First-principles data

compound  case  theory  remark  log10 γ (reaction probability per gas-phase collision with the surface, no blocking by the layer, 300 °C)
*CH3CH2I → *CH3CHI + *H on CO*-precovered Ru(0001), 9.8 CO* nm⁻²  lateral cell area: 1.02 nm²  harmonic transition-state theory on RPBE//rev-vdW-DF2  any barrier to entering the layer is left out; further bonds break past the saddle  -21.9